Calculated properties

According to DFT-r2SCAN, interstitial N in beta-Si3N4 (P63/m) (in its lowest form at each charge) (remark: not checked against measurements) has an Ω_rel at q = 0 of 11.6 Å³.
According to DFT-r2SCAN, the (O_N + V_B) complex in BN (F-43m) (lowest-energy structure taken separately for each charge) (remark: not checked against measurements) has a relaxation volume (charge state -2, electron reservoir at the VBM) of 2.0 Å³, a ΔV_rel (q = -2, E_F = E_C) of 0.9 Å³, a dE_f/dε_∥ ((001) biaxial strain, tension positive, charge state -2, E_F = E_VBM) of -77 meV/%, a strain derivative of the defect formation energy for uniaxial stress along [110] (tensile strain positive), charge state -2, E_F at the VBM, minimum over defect orientations of -45 meV/% and a maximum strain derivative of the defect formation energy over orientations, uniaxial tension along [110], charge state -2, Fermi level at the VBM of -32 meV/%.
According to DFT-r2SCAN, Cl on Al's site in Al8Mo3 (C2/m) (the 4i Al site whose nearest neighbor is Mo at 2.55 Å, cell with β = 101°) has a relaxation volume V_rel calculated with a supercell of 220 lattice sites of 5.2 Å³, a distance from the point-defect atom to the closest molybdenum atom of 2.41 Å and an off-center displacement of the Cl defect atom of 0.17 Å.
According to DFT-r2SCAN, the (Si_Al + Hᵢ) complex in theta-Al₂O₃ (C2/m) (lowest-energy structure taken separately for each charge) (remark: not checked against measurements) has an Ω_rel at q = 0 of 1.3 Å³, a dE_f/dε for biaxial strain in the (001) plane, tension positive, q = 0 of 13 meV/% and a strain derivative of the defect formation energy under uniaxial tension along [100], charge state 0 of -47 meV/%.
According to DFT-r2SCAN, the (V_P + Hᵢ) complex in zinc-blende GaP (lowest-energy structure taken separately for each charge) (remark: not checked against measurements) has an Ω_rel at q = 0 of -12.1 Å³, a lowest (most negative or least positive) strain derivative of the formation energy among defect orientations, (001) biaxial tension, q = 0 of -7 meV/%, an upper bound over defect orientations of the formation energy change per unit tensile biaxial strain in the (001) plane, defect charge 0 of 241 meV/%, a dE_f/dε for uniaxial stress ∥ [110] (ε > 0 in tension, q = 0, min. over orientations) of -3 meV/% and a maximum ∂E_form/∂ε over orientations, uniaxial tension along [110] with lateral relaxation, charge state 0 of 134 meV/%.
According to DFT-r2SCAN, the point defect Cᵢ in Al-Lu compound Al₂Lu (Fd-3m) has a relaxation volume V_rel calculated with a supercell of 192 lattice sites of 10.8 Å³ and a distance from the point-defect atom to the closest aluminum atom of 1.96 Å.
At the DD-r²SCAN level, the point defect Al_Sc in cubic Sc₂O₃ (lowest-energy structure taken separately for each charge) (remark: not checked against measurements) shows an Ω_rel at q = 0 of -8.4 Å³, a dE_f/dε for biaxial strain in the (001) plane, tension positive, q = 0 of 112 meV/%, a dE_f/dε for uniaxial stress ∥ [110] (ε > 0 in tension, q = 0, min. over orientations) of 36 meV/% and a maximum ∂E_form/∂ε over orientations, uniaxial tension along [110] with lateral relaxation, charge state 0 of 50 meV/%.
At the RPBE level, the point defect Pt_Al in B2 AlRu (Pm-3m) (remark: not checked against measurements) shows a trace of the relaxation volume tensor of 3.5 Å³, a biaxial strain coefficient of the formation energy, (001) plane, tensile strain positive of -45 meV/% and a strain derivative of the defect formation energy under uniaxial tension along [100] of -15 meV/%.